Within r²SCAN, UPb3O6 (C2/c) is found to have a formation energy of -2.09 eV/atom.
Within r²SCAN, PaInO4 (C2/c) is found to have a ρ_calc of 8.81 g/cc, an energy relative to competing phases of 3 meV per atom and an E_coh per atom of 6.37 eV/atom.
the CeTe2I2 (111) surface (C2/m) was studied in r2SCAN+rVV10, where its specific surface energy equals 0.22 J m⁻².
ZnSc4Ga2GeS12 (P21) was studied in r²SCAN, where its formation energy equals -1.44 eV/atom.
RhFe2BO6 (P2_1/c) was studied in r2SCAN+U, where its bulk modulus B equals 206 GPa.
Within r²SCAN, BeAl2Si34C36 (Cm) is found to have a rigidity modulus of 196 GPa and a Young's modulus E of 455 GPa.
Within r²SCAN, RuSr12Ge3H6O4 (Im-3) is found to have a formation energy of -1.36 eV/atom.
Ca10LaPd10F63 (P3) was studied in a learned potential, on a structure that the potential relaxed and DFT didn't, where its volume after relaxation with a machine-learning interatomic potential instead of DFT equals 14.06 A^3/atom, its formation energy from a machine-learning potential on its own relaxed structure without DFT relaxation equals -2.472 eV/atom and its ML-potential decomposition energy (negative if stable, structure relaxed by the potential and not by DFT) equals 23 meV per atom.
Within r²SCAN, AuKO (I4/mmm) is found to have a volume per atom of 21.6 A^3/atom.
Within HSE, Sn3O2F2 (Cmc21) is found to have a theoretical smallest direct gap of 1.43 eV and a theoretical E_g (with SOC) of 1.40 eV.
Within r²SCAN, the (100) surface of Cs2SnF4 (Fmm2) (remark: the crystal distorts in a learned potential) is found to have a semi-local DFT electron affinity (EA) of 1.23 eV and an ionization potential (semilocal DFT) of 5.10 eV.
Within r²SCAN, CuOsO4 (I41md) is found to have a ρ_calc of 8.50 g/cc, an energy relative to competing phases of 35 meV per atom, an E_coh per atom of 4.84 eV/atom and an electronic DOS g(E_F) of 0.38 per eV per atom.
Within r²SCAN, Cu4Pt8Y (I4/mmm) is found to have a bulk modulus B of 206 GPa.
Within r²SCAN, Al15Lu17O48 (P-1) is found to have an energy relative to competing phases of 30 meV per atom.
Al5Ir3Li4 (Imm2) was studied in r²SCAN, where its magnetization M equals 0.00 Bohr magnetons per atom.
Within r²SCAN, AlNiLa (P-62m) is found to have a formation energy of -0.49 eV/atom.
BiAu2YLa4 (I4/mcm) was studied in r2SCAN+rVV10, where its formation energy equals -0.79 eV/atom.
Within r²SCAN, Pt4Tc (R-3m) is found to have a formation energy of -0.08 eV/atom.
The (0001) surface of Y6Zr3N8F2 (R-3m) was studied in r2SCAN+rVV10, where its specific surface energy equals 0.27 J m⁻².
Within r2SCAN+rVV10, InNbMoO7 (P21/m) is found to have a theoretical smallest direct gap of 2.43 eV.
NaScTe (I4/mmm) was studied in GGA-PBEsol, where its bulk modulus B equals 34 GPa.
Within r2SCAN+rVV10, Mo2SiS6 (Aem2) is found to have a ρ_calc of 3.34 g/cc, an energy relative to competing phases of 29 meV per atom and an E_coh per atom of 4.80 eV/atom.
Within r2SCAN+rVV10, the (0001) surface of NaGe10MoTe8Se4 (P3m1) (remark: may be polar) is found to have a specific surface energy of 0.37 J m⁻².
Within r²SCAN, Al4Fe3 (C2/m) is found to have a rigidity modulus of 90 GPa and a Young's modulus E of 220 GPa.